First-principles data

Q: What does DD-PBE0 on HSE06 geometries give for Ge on N's site in wurtzite GaN (space group P63mc) (charge +2, spin 3/2, about C3v symmetry, nucleus: Ga with 3 N at 1.90 Å and 1 Ge at 2.39 Å, 2.39 Å from the atom with the most spin, mean of 3 alike) (remark: the isotropic part lacks core polarization)?
A: The gallium-69 contact hyperfine constant is -24.0 MHz and the axial hyperfine coupling constant b of ⁶⁹Ga (with A∥ = a + 2b) is 17.6 MHz.

Task: estimate the LAK with a full core hole on r²SCAN geometries result for an O atom (neighbours In at 2.06 Å (which has 6 O), In at 2.07 Å (5 O), In at 2.09 Å (5 O)) in amorphous InGaZnO4 quenched at 3 K/ps (defect-free, quenched sample 2, 1 eV broadening, energy scale calibrated to ZnO's measured peak) (remark: such values missed their lab check; a learned potential made the glass).
Answer: O K-edge onset energy (σ = 0.25 Mb) 531.44 eV, O K-edge XAS centroid (528–548 eV) 538.38 eV, 1st peak energy in O K-XANES (of 5 peaks) 532.8 eV, O K-edge photoabsorption peak location (no. 2 of 5) 534.7 eV, O K-edge absorption peak energy (3rd of 5 peaks) 538.3 eV and position of the 4th of 5 absorption peaks at the O K edge 542.2 eV